With PBEsol, we obtain for Se<sub>Cl</sub> in vacancy-ordered double perovskite rubidium chloroplatinate (Fm-3m) (16.7% Se) a total spin moment per cell of 1 μ_B and a maximum local spin moment of 0.490 μ_B.
Calculations on Si<sub>P</sub> (next to 1 Al and 3 In) in In<sub>3</sub>AlP<sub>3</sub>As (P3m1) (16.7% Si) with rSCAN (remark: doubtful) yield a total spin moment per cell of 0.094 μ_B and a maximum local spin moment of 0.025 μ_B.
With r2SCAN, we obtain for neutral V<sub>Cd</sub> (site 1 of 2) in BaSrCd<sub>4</sub>P<sub>4</sub> (C2/m) (30-atom cell) (remark: doubtful: the moment doesn't fit the electron count, so bands are partly filled on this k-mesh) a total spin moment per cell of 0.573 μ_B and a maximum local spin moment of 0.108 μ_B.
Calculations on Hg substituting for Ga (site 3 of 4) in Ga4Te2SeS (P3m1) (6.25% Hg) with revTPSS (remark: doubtful: the moment doesn't fit the electron count, so bands are partly filled on this k-mesh) yield a total spin moment per cell of 0.556 μ_B and a maximum local spin moment of 0.033 μ_B.
Calculations on neutral Cu<sub>i</sub> in hexagonal trisodium antimonide (P6<sub>3</sub>/mmc) (24-atom cell) with LDA (remark: doubtful) yield a total spin moment per cell of 0.000 μ_B and a maximum local spin moment of 0.000 μ_B.
With PBE, we obtain for an As_Te center (site 2 of 2) in Cd4SSeTe2 (R3m) (1 in 8) (remark: doubtful: the moment doesn't fit the electron count, so bands are partly filled on this k-mesh) a total spin moment per cell of 0.557 μ_B and a maximum local spin moment of 0.091 μ_B.
With LDA, we obtain for a vanadium substitutional on W (next to 3 S and 3 Se) in WSeS (tungsten sulfide selenide) (P-6m2) (25% V) (remark: doubtful: the moment doesn't fit the electron count, so bands are partly filled on this k-mesh) a total spin moment per cell of 0.597 μ_B and a maximum local spin moment of 0.511 μ_B.
Calculations on a neutral Hg vacancy in CdHgZnTe3 (P3m1) (24-atom cell) with PBEsol (remark: doubtful: the moment doesn't fit the electron count, so bands are partly filled on this k-mesh) yield a total spin moment per cell of 0.641 μ_B and a maximum local spin moment of 0.051 μ_B.